At the r2SCAN with HSE06 band edges level, gold incorporated on the lanthanum sublattice (Au_La) in A-type La2O3 (remark: such peaks were too low in GaN) shows a peak photon energy emitted if hole capture by the -1 charge state is radiative of 1.17 eV.

At the ωB97X-D3(BJ) level, gaseous BMe2(CH2Ph) (name: (benzyl)dimethylborane) shows a zero-point vibrational energy of 5.355 eV.

At the DD-r2SCAN level, a fluorine–vacancy defect pair (F_i–V_Ga) in GaN (net spin 2 μB at charge 0 and 1 μB at charge -1) (remark: the same atoms are lower as another defect; the spin is unsure; such values missed their lab check) shows a vertical photoluminescence energy for electron capture at charge 0 of 1.15 eV, a vertical photoionization energy for electron emission from charge state -1 of 2.41 eV, a classical (Franck-Condon) emission energy for radiative hole capture at charge -1 of 1.28 eV and a vertical excitation energy from the VBM to the defect level, initial charge state 0 of 2.54 eV.

At the RPBE ΔSCF on r2SCAN+rVV10 geometries level, an N atom (in NH2; bonded to 2 H, and to 2 Ni of the surface) of the adsorbed product of the step NH3 → NH2* + H* (NH3 dissociates at a bond to H) on bare (111)-oriented nickel surface (coverage 1.20 per nm²) (remark: the product may have lower forms) shows a N 1s BE (vs. EF, one-point calibration to experiment) of 397.79 eV.

At the rev-vdW-DF2 level, the band of the O-H stretch of OH bonded to Si (one mode per cell) at the reacting site after the step Ge-O-H* + HfCl4 → Ge-O-HfCl3* + HCl (earlier: GeCl4 binds at O-H and loses Cl as HCl, then H2O replaces the grafted group's Cl with OH, releasing HCl (three times)) on OH-terminated α-cristobalite SiO2(101) with 4.9 single Si-OH groups per nm² (1.6 nm² cell) (remark: the product may have lower forms) shows an average length of the stretching bonds of 0.973 Å.

According to r2SCAN, tungsten incorporated on the platinum sublattice (W_Pt) in PtAl2 in Fm-3m, no. 225 has a q_Bader(W) of -3.88 e, a magnetic moment on the W atom of 0 μ_B, a V_rel of 5.0 Å^3 and a nearest W–Al separation of 2.59 Å.

According to ωB97X-D3(BJ), gaseous ScCp2H⁻ (doublet, anion of: bis(cyclopentadienyl)hydridoscandium) has a zero-point vibrational energy of 4.665 eV.

At the PBEsol level, H diffusion along the Σ7 (0001) twist grain boundary in hcp Ru (remark: the same calculation in r2SCAN missed its lab check) shows a [3-1-20] diffusion activation energy, migration plus any defect formation of 0.69 eV, a [-15-40] diffusion activation energy, migration plus any defect formation of 0.69 eV, an activation energy in the easiest direction minus the bulk value of 0.10 eV and a Qgb,min − Q_bulk + E_seg of -0.12 eV.

According to r2SCAN-D4/SMD//B3LYP-D4, the splitting of the BF2-OSi(OH)3 cluster (borosilicate glass model) at its B-O linkage by H3PO4 with H3O⁺ participation in aqueous medium (3 further explicit waters, etchant at 1 mol/L, its parts already together, associative path) (remark: this method missed its lab check; the change with temperature is unreliable) has a log10 of the Eyring rate constant per bond (s⁻¹) at 80 °C and 1 M preassociated etchant of 5.5 and a log10 of the Eyring rate constant per bond (s⁻¹) at 160 °C and 1 M preassociated etchant of 5.5.

According to rev-vdW-DF2, the band of the Ga-O stretch of O bonded to Ga and Si (mixed with the Si-O stretch of O bonded to Ga and Si; one mode per cell) at the reacting site after the step O-H* + SiMe3(NMe2) → O-SiMe3* + HNMe2 on GaAs(110) with 1 ML OH atop surface Ga and 1 ML H atop surface As (one per site) (1.4 nm² cell) (remark: the product may have lower forms) has an average length of the stretching bonds of 1.824 Å.

According to HSE06, a hydrogen–hydrogen defect pair (H_i–H_i) in θ-Al2O3 in C2/m, no. 12 (charge -1, spin 1/2, about C1 symmetry, nucleus: O with 4 Al at 1.83 to 2.01 Å, 2.24 Å from the atom with the most spin) (remark: this charge is never the stable one) has a principal component of A(¹⁷O) with the smallest absolute value of -20.9 MHz, an oxygen-17 hyperfine interaction tensor eigenvalue with the middle absolute value of -21.0 MHz, a ¹⁷O HFC principal value Aii (greatest in magnitude) of -36.8 MHz and a core contribution to the ¹⁷O Fermi contact term of 3.64 MHz.

At the r2SCAN+rVV10//rev-vdW-DF2 level, the reaction Al(CH3CH(CH2)CH3)3Cl* → Al(CH3CH(CH2)CH3)2Cl* + CH3CH(CH2)CH3* on Al/Cu-terminated θ-CuAl2(101) (remark: the same calculation in rev-vdW-DF2 missed its lab check) shows an ETS − EIS, with the adsorbed reactant as initial state of 0.17 eV.

At the r2SCAN level, an O atom (bonded to 2 In, 1 Ga and 1 Zn; 3.40 Å from the defect) at interstitial H (charge +1; as a hydroxyl; nearest metals Zn at 2.3 Å, Zn at 2.4 Å, Zn at 2.5 Å, Ga at 2.6 Å and In at 2.9 Å) in non-crystalline InGaZnO4 formed by cooling at 3 kelvin per picosecond (remark: such values missed their lab check; a learned potential made the glass; includes a lasting rearrangement of the glass) shows a ¹⁷O quadrupolar coupling constant C_Q of 1.81 MHz and an EFG tensor asymmetry of 0.87.

According to r2SCAN+rVV10, the Nb(111)/wz-AlN(0001)/Nb(111) heterostructure under short-circuit conditions (8 cation planes thick, bcc Nb strained to fit the film, abrupt single-domain model, at the interface that the polarization points away from) (remark: not checked against measurements; an electrode reconstructed) has a number of contacts per unit area between film N and electrode Nb atoms of 17.2 per nm², a closest N(film)···Nb(electrode) contact of 2.03 Å, a mean interfacial bond length between film N and electrode Nb of 2.36 Å, a number of contacts per unit area between film Al and electrode Nb atoms of 22.3 per nm², a closest Al(film)···Nb(electrode) contact of 2.52 Å and a mean interfacial bond length between film Al and electrode Nb of 3.06 Å.

At the PBEsol ΔSCF on r2SCAN geometries level, a Hf atom (bonded to 6 O at 2.02 to 2.71 Å and 1 N at 2.14 Å; bonded to the added N; 3.0 Å into the orthorhombic Hf0.5Zr0.5O2 from the electrode's outer plane that the polarization points away from) at N on O's site (1.3 Å outside the electrode's outer plane that the polarization points away from) in a stack of slab of orthorhombic Hf0.5Zr0.5O2 between the (001) faces of two tungsten electrodes, with a further 6.0 O atoms per square nanometre (remark: atoms' shifts narrowly missed their lab check; one small model of the interface; the stack has a lower, rebuilt form; the shift's zero is unsure by a few tenths of an eV; the frozen core made Hf's shifts 21% too large in test molecules) shows a Hf 4f core-level binding-energy shift relative to the mean line 3 to 5.5 Å from the metal in the defect-free orthorhombic Hf0.5Zr0.5O2 of -0.39 eV, an initial-state part of the Hf 4f shift (relative to the mean line 3 to 5.5 Å from the metal in the orthorhombic Hf0.5Zr0.5O2 without the defect) of -0.27 eV and a final-state (screening) part of the Hf 4f shift (relative to the mean line 3 to 5.5 Å from the metal in the orthorhombic Hf0.5Zr0.5O2 without the defect) of -0.12 eV.

According to r2SCAN+rVV10, an isolated slab with 8 metal-atom layers built from bulk P21/c Hf0.5Zr0.5O2 in the (110) orientation (Hf and Zr in alternate planes, with 1 NH3 taken up on each face per 38 Å² cell) (remark: not checked against measurements; sensitive to the arrangement of H) has an average bond length d of NH3 with 1 cation neighbor on the lower-vacuum-level side of 2.33 Å, a mean Bader charge on NH3 coordinated to 1 cation on the lower-vacuum-level side of 0.06 e, a mean cation–O bond length for 2-coordinate O on the lower-vacuum-level side of 2.02 Å, an average Bader charge of O bonded to 2 cations at the surface with the lower vacuum level of -1.28 e, a mean cation–O bond length for 3-coordinate O on the lower-vacuum-level side of 2.11 Å and an average Bader charge of O bonded to 3 cations at the surface with the lower vacuum level of -1.32 e.